Simulation summary

Crystal, Space group, Case, Functional, Remark, Result
1T-niobium(IV) sulfide, -, -, optPBE-vdW, -, DOS within ~0.2 eV of EF 0.638 states/eV per atom; average band velocity magnitude at EF 4.168 10⁵ m/s; energy difference ΔE with respect to the P63/mmc phase 18.78 meV per atom
β-MoB, Cmcm, "+1.6% uniaxial strain along [010], other dimensions held", DFT (PBEsol), "doubtful: the k-mesh, or the interpolation on it, may be too coarse", DOS within ~0.2 eV of EF 0.476 states/eV per atom; average band velocity magnitude at EF 5.609 10⁵ m/s
cubic RuPtP, F-43m, (110) plane strained biaxially by +1%, hybrid DFT (HSE06), -, DOS within ~0.2 eV of EF 0.261 states/eV per atom; average band velocity magnitude at EF 10.92 10⁵ m/s
tetragonal ZrNi₂Si₂, I4/mmm, (001) plane strained biaxially by +2%, rVV10, -, DOS within ~0.2 eV of EF 0.531 states/eV per atom
ZrRhAl5, P4/mmm, "-2.4% biaxial strain in the (100) plane, other dimensions held", DFT (PBEsol), -, DOS within ~0.2 eV of EF 0.319 states/eV per atom; E_strain 20.15 meV per atom; half-trace of the in-plane stress tensor (compression negative) -8.333 GPa
monoclinic HfTiMo₂N₂, Pm, -, HSEsol, -, DOS within ~0.2 eV of EF 0.315 states/eV per atom
rhombohedral Hf₂V₃Rh, R-3m, (0001) plane strained biaxially by -0.5%, r²SCAN+SOC, -, DOS within ~0.2 eV of EF 0.595 states/eV per atom; E_strain 0.678 meV per atom; half-trace of the in-plane stress tensor (compression negative) -1.229 GPa
orthorhombic SmYCo, Immm, -, SOGGA, doubtful, DOS within ~0.2 eV of EF 3.676 states/eV per atom; spin polarization near EF 78.40 %; maximum spin magnetic moment on a single atom 5.535 μB
tetragonal Hf₂SiPTe₂, P-4m2, -, MS1, -, DOS within ~0.2 eV of EF 0.214 states/eV per atom
Cd3PtGa3Ge2, P-62m, -, DFT (PBEsol), doubtful, DOS within ~0.2 eV of EF 0.439 states/eV per atom
trigonal Gd₂Pd₆In, P-3m1, -, LDA+U, doubtful, DOS within ~0.2 eV of EF 0.364 states/eV per atom
orthorhombic MoRu₂B₄, Immm, using the MoFe₂B₄ cell parameters, LAK, -, DOS within ~0.2 eV of EF 0.473 states/eV per atom
Ce2Ru2Al2C, C2/m, -0.5% uniaxial strain along [100], HSEsol, -, DOS within ~0.2 eV of EF 0.459 states/eV per atom; spin polarization near EF 0.77 %; maximum spin magnetic moment on a single atom 0.940 μB
orthorhombic MoRu₃, Pmm2, uniaxially strained by +2% along [010], TASK, -, DOS within ~0.2 eV of EF 0.866 states/eV per atom; average band velocity magnitude at EF 4.978 10⁵ m/s
monoclinic HfNi₃Si₄, Pm, (010) plane strained biaxially by -3%, DFT (r2SCAN), -, DOS within ~0.2 eV of EF 0.419 states/eV per atom; E_strain 21.55 meV per atom; half-trace of the in-plane stress tensor (compression negative) -8.382 GPa
orthorhombic Cu₂Au₃Sn, Cmmm, -, hybrid DFT (HSE06), -, DOS within ~0.2 eV of EF 0.252 states/eV per atom; isotropic shear modulus μ (Hill approximation) 18.10 GPa; E_VRH 51.64 GPa; Poisson's ratio (Voigt–Reuss–Hill average) 0.427; longitudinal wave speed cL in a polycrystal 3.196 km/s; shear sound speed (polycrystalline) 1.141 km/s
orthorhombic La₄CoBi₂, Cmmm, -, DFT (r2SCAN), -, DOS within ~0.2 eV of EF 0.663 states/eV per atom; energy difference ΔE with respect to the I4/mmm phase 65.79 meV per atom
monoclinic trizinc diantimonide, C2/m, -, DFT (LDA), -, DOS within ~0.2 eV of EF 0.033 states/eV per atom
trigonal PdAuSb₂, P-3m1, 2 GPa, WC, -, DOS within ~0.2 eV of EF 0.418 states/eV per atom; average band velocity magnitude at EF 7.559 10⁵ m/s; isotropic shear modulus μ (Hill approximation) 20.40 GPa; E_VRH 57.73 GPa; elastic stiffness c11 136.1 GPa; elastic stiffness c12 116.7 GPa
monoclinic TaPt₂S₃Se₃, Cm, -, mBEEF, -, DOS within ~0.2 eV of EF 0.472 states/eV per atom
cubic W₂CrMn, Fm-3m, using the V₂CrMn cell parameters, DFT (PBEsol), -, DOS within ~0.2 eV of EF 0.740 states/eV per atom; average band velocity magnitude at EF 3.850 10⁵ m/s; isotropic shear modulus μ (Hill approximation) 178.4 GPa; E_VRH 478.8 GPa; elastic stiffness c11 750.4 GPa; elastic stiffness c12 381.2 GPa
monoclinic Ag₅Cu₃, P2/m, "(001) biaxial strain, ε∥ = +1.6%, ε⊥ = 0", DFT (LDA), -, DOS within ~0.2 eV of EF 0.318 states/eV per atom
tetragonal dimanganese boride, I4/mcm, uniaxially strained by -3% along [100], BEEF-vdW, -, DOS within ~0.2 eV of EF 0.938 states/eV per atom; E_strain 10.62 meV per atom; uniaxial stress (tension positive) -12.98 GPa
TaRhCoZn, F-43m, -, hybrid DFT (HSE06), -, DOS within ~0.2 eV of EF 0.266 states/eV per atom; spin polarization near EF 99.18 %; maximum spin magnetic moment on a single atom 1.528 μB
HfTi5Ga4, P4/m, -, WC, -, DOS within ~0.2 eV of EF 1.119 states/eV per atom
monoclinic Rh₃PtCu₄, P2/m, using the Co₃PtCu₄ cell parameters, optPBE-vdW, -, DOS within ~0.2 eV of EF 0.801 states/eV per atom
monoclinic Ru₂CuAl₆, C2/m, uniaxially strained by -1.2% along [100], DFT (PBEsol), -, DOS within ~0.2 eV of EF 0.211 states/eV per atom; E_strain 1.461 meV per atom; uniaxial stress (tension positive) -2.685 GPa
tetragonal Ba₂IrRhAs₂F₂, P-4m2, -, vdW-DF3-opt2, -, DOS within ~0.2 eV of EF 0.526 states/eV per atom
ZrCo4Cu, F-43m, spins parallel, hybrid DFT (HSE06), -, DOS within ~0.2 eV of EF 0.461 states/eV per atom; spin polarization near EF -15.97 %; maximum spin magnetic moment on a single atom 1.887 μB
monoclinic SnHfSSe₃, Pm, using the SnTiSSe₃ cell parameters, rev-vdW-DF2, -, DOS within ~0.2 eV of EF 0.223 states/eV per atom
trigonal BeHg₂SSe₂, P3m1, -, DFT (PBEsol), -, DOS within ~0.2 eV of EF 0.431 states/eV per atom
hexagonal Zr₄O₂SbS, P-6m2, using the Zr₄C₂SbS cell parameters, hybrid DFT (HSE06), -, DOS within ~0.2 eV of EF 0.483 states/eV per atom